Simulation summary

Calculations on the reaction Ti* + F* + HCOOH(g) → Ti(HCOO)* + HF(g) at a top Ti atom (originally bonded to 4 O and 2 F) on anatase TiO₂(101) after fluorination to 10.3 F nm⁻² (1.16 nm² cell) with ωB97M-V//r2SCAN+rVV10 (remark: not checked against measurements) yield a reaction energy of the ligand's uptake of 0.41 eV.
Calculations on the reaction Cr(hfac)* + F* + Hhfac(g) → Cr(hfac)2* + HF(g) at a top Cr atom (originally bonded to 5 F) on five-coordinate site of CrF₃(01-12) (1.27 nm² cell) with HSE06-D3(BJ)//r2SCAN+rVV10 (remark: not checked against measurements; a state may be metastable) yield a reaction energy of the ligand's uptake of 0.85 eV.
Calculations on the reaction Hf* + F* + CH4(g) → Hf(CH3)* + HF(g) at a top Hf atom (originally bonded to 6 F) on HfF₄(-111) surface (1.78 nm² cell) with RPBE//r2SCAN+rVV10 (remark: not checked against measurements) yield a reaction energy of the ligand's uptake of 2.39 eV.
Calculations on the reaction FeCl2* + F* + SiCl4(g) → FeCl3* + SiFCl3(g) at a top Fe atom (originally bonded to 5 F) on five-coordinate site of FeF₃(01-12) (1.33 nm² cell) with rev-vdW-DF2//r2SCAN+rVV10 (remark: not checked against measurements; a state may be metastable) yield a reaction energy of the ligand's uptake of 0.16 eV.
With rev-vdW-DF2//r2SCAN+rVV10, we obtain for the reaction MgI* + F* + SiI4(g) → MgI2* + SiFI3(g) at a top Mg atom (originally bonded to 5 F) on MgF₂(110) surface (1.58 nm² cell) (remark: not checked against measurements; a state may be metastable) a reaction energy of the ligand's uptake of 0.87 eV.
With HSE06-D3(BJ)//r2SCAN+rVV10, we obtain for the reaction Sn* + DME(g) → Sn(DME)* (DME = 1,2-dimethoxyethane) at a top Sn atom (originally bonded to 5 O and 1 F) on surface-fluorinated rutile-type SnO₂(110) with an areal F density of 9.3 nm⁻² (1.29 nm² cell) (remark: not checked against measurements; a state may be metastable; sensitive to the slab's thickness) a reaction energy of the ligand's uptake of 1.10 eV.
With ωB97M-V//r2SCAN+rVV10, we obtain for the reaction Al* + NMe3(g) → Al(NMe3)* at a top Al atom (originally bonded to 6 F) on (01-12) surface of α-AlF₃ at its hexacoordinate site (1.92 nm² cell) (remark: not checked against measurements; a state may be metastable) a reaction energy of the ligand's uptake of -1.72 eV.
Calculations on the reaction La(acnac)2* + F* + Hacnac(g) → La(acnac)3* + HF(g) (acnac = 4-iminopent-2-en-2-olate) at a top La atom (originally bonded to 9 F) on LaF3(0001) (1.33 nm² cell) with RPBE//r2SCAN+rVV10 (remark: not checked against measurements; a state may be metastable; crowded by its periodic images) yield a reaction energy of the ligand's uptake of 2.53 eV.
With rev-vdW-DF2//r2SCAN+rVV10, we obtain for the reaction Hf(NH3)* + NH3(g) → Hf(NH3)2* at a top Hf atom (originally bonded to 6 F) on glassy HfOF₂ (1.39 nm² cell) (remark: not checked against measurements; a state may be metastable; one site of one small amorphous model) a reaction energy of the ligand's uptake of -1.23 eV.
Calculations on the reaction Zr(CH3COO)2* + F* + CH3COOH(g) → Zr(CH3COO)3* + HF(g) at a top Zr atom (originally bonded to 6 F) on β-ZrF₄ (100) facet (1.54 nm² cell) with rev-vdW-DF2//r2SCAN+rVV10 (remark: not checked against measurements) yield a reaction energy of the ligand's uptake of -0.19 eV.
Calculations on the reaction Pb* + F* + SiBr4(g) → PbBr* + SiFBr3(g) at a top Pb atom (originally bonded to 7 F) on β-PbF₂ (111) facet (1.35 nm² cell) with RPBE//r2SCAN+rVV10 (remark: not checked against measurements; may include a rearrangement of the surface) yield a reaction energy of the ligand's uptake of 0.14 eV.
With HSE06-D3(BJ)//r2SCAN+rVV10, we obtain for the reaction Sn* + N2H4(g) → Sn(N2H4)* at a top Sn atom (originally bonded to 6 F) on SnF4(001) (1.65 nm² cell) (remark: not checked against measurements) a reaction energy of the ligand's uptake of -1.50 eV.
With r2SCAN+rVV10, we obtain for the reaction Sc* + en(g) → Sc(en)* (en = ethylenediamine) at a top Sc atom (originally bonded to 5 F) on five-coordinate site of ScF₃(100) (1.62 nm² cell) (remark: not checked against measurements; includes a rearrangement of the surface) a reaction energy of the ligand's uptake of -2.58 eV.
Calculations on the reaction Cu* + Cl* + iPrOH(g) → Cu(OiPr)* + HCl(g) at a top Cu atom (originally bonded to 4 Cl) on CuCl₂(001) surface (1.67 nm² cell) with r2SCAN+rVV10 (remark: not checked against measurements; a lower magnetic state may exist) yield a reaction energy of the ligand's uptake of 0.62 eV.
With rev-vdW-DF2//r2SCAN+rVV10, we obtain for the reaction Zr* + F* + H2(g) → ZrH* + HF(g) at the added Zr atom (originally bonded to 6 F) on β-ZrF₄(100) carrying one extra ZrF₄ formula unit (1.54 nm² cell) (remark: not checked against measurements) a reaction energy of the ligand's uptake of 2.14 eV.
Calculations on the reaction Co(hfac)* + Cl* + Hhfac(g) → Co(hfac)2* + HCl(g) at the added Co atom (originally bonded to 4 Cl) on CoCl2(10-14) with one added CoCl2 unit (1.49 nm² cell) with ωB97M-V//r2SCAN+rVV10 (remark: not checked against measurements) yield a reaction energy of the ligand's uptake of -0.19 eV.
Calculations on the reaction La(CH3COO)2* + CH3COOH(g) → La(CH3COO)3* + H* (on O) at a top La atom (originally bonded to 6 O) on hexagonal La₂O₃(0001) with no adsorbed species (1.20 nm² cell) with RPBE//r2SCAN+rVV10 (remark: not checked against measurements; a state may be metastable) yield a reaction energy of the ligand's uptake of -1.20 eV.
Calculations on the reaction Zr(C2H5)* + F* + C2H6(g) → Zr(C2H5)2* + HF(g) at a top Zr atom (originally bonded to 6 F; already out on the surface, 6.4 Å from its lattice site) on fluorinated (-111)-oriented slab of monoclinic ZrO₂ with 18.0 × 10¹⁴ fluorine atoms per cm² (in a rebuilt form of the surface, 1.33 nm² cell) with r2SCAN+rVV10 (remark: not checked against measurements; includes a rearrangement of the surface; the surface has many rebuilt forms, and lower ones may exist; the surface is metastable, as it has a lower form) yield a reaction energy of the ligand's uptake of 2.70 eV.
Calculations on the reaction Ga(acnac)2* + F* + Hacnac(g) → Ga(acnac)3* + HF(g) (acnac = 4-iminopent-2-en-2-olate) at a top Ga atom (originally bonded to 3 F and 2 O) on fluorinated β-Ga₂O₃ (010) surface with an F coverage of 11.6 nm⁻² (1.37 nm² cell) with rev-vdW-DF2//r2SCAN+rVV10 (remark: not checked against measurements; a state may be metastable; the surface is metastable, as it has a lower form) yield a reaction energy of the ligand's uptake of -0.40 eV.
Calculations on the reaction NiCl2* + CO(g) → NiCl2(CO)* at a top Ni atom (originally bonded to 5 O) on bare NiO(100) (1.38 nm² cell) with rev-vdW-DF2//r2SCAN+rVV10 (remark: not checked against measurements; a state may be metastable) yield a reaction energy of the ligand's uptake of -1.47 eV.
With rev-vdW-DF2//r2SCAN+rVV10, we obtain for the reaction Ga(NMe2)* + F* + Ga(NMe2)3(g) → Ga(NMe2)2* + GaF(NMe2)2(g) at the added Ga atom (originally bonded to 6 F) on GaF₃(01-12) with one added GaF₃ unit (2.01 nm² cell) (remark: not checked against measurements; a state may be metastable) a reaction energy of the ligand's uptake of -1.05 eV.
With rev-vdW-DF2//r2SCAN+rVV10, we obtain for the reaction Hf* + CNCH3(g) → Hf(CNCH3)* at a top Hf atom (originally bonded to 4 O and 3 Cl) on chlorinated monoclinic HfO₂(-111) surface at a Cl coverage of 9.2 nm⁻² (1.31 nm² cell) (remark: not checked against measurements; includes the strain of a crowded layer; may include a rearrangement of the surface) a reaction energy of the ligand's uptake of -1.71 eV.
With r2SCAN+rVV10, we obtain for the reaction Zn(HCOO)* + F* + HCOOH(g) → Zn(HCOO)2* + HF(g) at the added Zn atom (originally bonded to 5 F) on ZnF₂(110) with one added ZnF₂ unit (1.65 nm² cell) (remark: not checked against measurements) a reaction energy of the ligand's uptake of -0.54 eV.
Calculations on the reaction Zn(py)* + pyridine(g) → Zn(py)2* (py = pyridine) at a top Zn atom (originally bonded to 4 Cl) on δ-ZnCl₂ cut to expose its (100) plane (1.82 nm² cell) with RPBE//r2SCAN+rVV10 (remark: not checked against measurements) yield a reaction energy of the ligand's uptake of 0.33 eV.